Computed values

crystal	space group	system	functional	remark	result
c-boron nitride	-	C_N–Hᵢ complex	HSE06 hybrid DFT	-	metastable (-/2-) charge transition level above the VBM 4.77 eV; metastable (-/2-) charge transition level below the CBM 1.02 eV
ordered Mg₀.₅Zn₀.₅Te	I4̄2d	Mgᵢ defect, in the growth that favours it most	r2SCAN+rVV10 with HSE06 band edges	-	E_f(q = +2, E_F = E_VBM) -0.81 eV; E_f(q = +1, E_F = E_VBM) 1.18 eV
BaB₂Se₄	Cccm	F_Se defect, site 8l at 0.25 0.89 0	r2SCAN+rVV10 with HSE06 band edges	-	no. of unpaired e⁻ (charge +1) 0.00; no. of unpaired e⁻ (charge 0) 1; no. of unpaired e⁻ (charge -1) 0.00
cubic zinc sulfide	-	Al_Zn–V_S complex	r2SCAN meta-GGA	-	metastable (3+/2+) charge transition level above the VBM 0.57 eV; metastable (2+/+) charge transition level above the VBM 0.52 eV; metastable (+/0) charge transition level above the VBM 2.07 eV; metastable (0/-) charge transition level above the VBM 1.90 eV
LaTiSbO6	P-31c	(0001) surface, ending in half a plane of La over 3 O	r2SCAN meta-GGA	-	computed band gap at the surface 3.43 eV
MoTeSe	R3m	-	r2SCAN+rVV10	-	computed bandgap in the monolayer limit 1.37 eV
Li8N2Se	I41md	interstitial Li	r2SCAN with HSE06 band edges	-	(+/0) charge transition level above the VBM 2.99 eV; (+/0) charge transition level below the CBM 0.01 eV
β-strontium cyanamide	-	Nd_Sr defect, in the growth that favours it most	r2SCAN with HSE06 band edges	further charges may be stable	E_f(q = +1, E_F = E_VBM) -2.37 eV; E_f(q = -1, E_F = E_VBM) 5.55 eV